Calculated properties

| compound | symmetry | case | theory | remark | result | expt. |
|---|---|---|---|---|---|---|
| La$_2$Mn$_4$RhB$_4$ | Fmmm | - | MACE-MPA-0 (machine-learned potential) | - | transverse speed of sound in a polycrystal 2.585 km/s; elastic Debye temperature 363.5 K | - |
| PdSe$_6$Cl$_2$ | P2$_1$/c | tellurium substituting for chlorine (TeCl), 25% Te | r2SCAN+D3(BJ) | - | lattice constant a 4.186 Å; lattice constant b 8.511 Å; lattice constant c 13.65 Å; mean distance from the doped site to its nearest neighbour 2.567 Å; change in volume per atom -1.612 % | - |
| InGa$_2$P$_3$ | P2 | neutral vacancy on the gallium sublattice (VGa) (site 2 of 3), 24-atom cell, from the pure elements | LDA | doubtful: it includes the strain energy of another functional's geometry | formation energy 4.18 eV | - |
| Cd4Al6O12Te | I-43m | Si substituting for Al, 1 in 12 | PBEsol | doubtful | substitution energy 1.04 eV | - |
| RbMoTeO$_6$ | P312 | - | PET-MAD-S 1.6 (machine-learned potential) | - | volume 17.1 Å³/atom | - |
| stannite-type MgCu$_2$SnS$_4$ | - | silver substituting for copper (AgCu), 12.5% Ag | PBEsol | - | calculated widest gap near the Fermi level 0.267 eV; calculated gap between filled and empty levels 0.267 eV | undoped MgCu2SnS4 (I-42m): band gap = 1.6 eV |
| Nb$_2$AlSb$_3$ | P$\bar{4}$m2 | neutral interstitial helium atom (He$_\text{i}$), 24-atom cell | r2SCAN | - | density of states within about 0.4 eV of the Fermi level 0.241 states/eV per atom | - |
| HfW3Pd4Si4 | Pm | - | SevenNet-0 (machine-learned potential) | - | shear modulus (Hill average) 33.44 GPa; Young's modulus (Hill average) 95.07 GPa; highest zone-centre vibration of the computed cell 358.6 cm⁻¹; Poisson's ratio (Hill average) 0.421; longitudinal speed of sound in a polycrystal 4.580 km/s; transverse speed of sound in a polycrystal 1.687 km/s | - |